We ran PBEsol + Landauer transport on interstitial O at the asymmetric 35.4° grain boundary (1 -4 1)/(-11 -4 5) (Σ27) in fcc Cu (site ranked 83 of 91 from the most stable by a learned potential, 1.23 solute atoms per nm²) (remark: the same calculation in r2SCAN missed its lab check on pure metals' clean boundaries) and found that its change in specific resistance relative to the clean grain boundary is 0.128 fΩ m², its specific resistance is 0.295 fΩ m², its R̄ is 25.1 % and its conductance per area from the Landauer formula is 0.8493 ×10¹⁵ S/m².
When Ru impurity at the bcc Mo Σ9 (114)[1-10] symmetric tilt GB (substitutional at Mo site, 2.37 solute atoms/nm²) is calculated with PBEsol + Landauer transport (remark: the same calculation in r2SCAN missed its lab check on pure metals' clean boundaries; may not be converged), the change in specific resistance relative to the clean grain boundary is 0.029 fΩ m², the specific resistance is 0.868 fΩ m², the R̄ is 52.4 % and the conductance per area from the Landauer formula is 0.6036 ×10¹⁵ S/m².
When interstitial oxygen at an asymmetric 86° grain boundary in hexagonal close-packed ruthenium, boundary planes (8 -9 1 5)/(4 -3 -1 -15) (143 sites prescreened with a machine-learned potential, this one at rank 42 from the most stable, 0.97 solute atoms per square nanometre) is calculated with PBEsol + Landauer transport (remark: the same calculation in r2SCAN missed its lab check on pure metals' clean boundaries), the change in specific resistance relative to the clean grain boundary is 0.029 fΩ m², the specific resistance is 0.845 fΩ m², the ⟨R⟩ for electrons impinging from the (8 -9 1 5) grain is 55.1 %, the ⟨R⟩ for electrons impinging from the (4 -3 -1 -15) grain is 60.9 % and the conductance per area from the Landauer formula is 0.6861 ×10¹⁵ S/m².
When O at the asymmetric 52.2° grain boundary (3 -4 0)/(2 -11 10) (Σ75) in CsCl-type NiAl (lowest arrangement found, 3.25 solute atoms per nm²) is calculated with LAK + Landauer transport (remark: the same calculation in r2SCAN missed its lab check on pure metals' clean boundaries; includes any change in the boundary's own structure; a lower structure may exist; may depend on the cell's size; may not be converged), the change in specific resistance relative to the clean grain boundary is 0.299 fΩ m².
When Al substituting for Cu at the asymmetric 37° grain boundary (-4 -3 5)/(-1 0 1) in θ-CuAl2 (lowest arrangement found, 6.94 antisite atoms per nm²) is calculated with LAK + Landauer transport (remark: the same calculation in r2SCAN missed its lab check on pure metals' clean boundaries; includes any change in the boundary's own structure; a lower structure may exist), the change in specific resistance relative to the clean grain boundary is 0 fΩ m².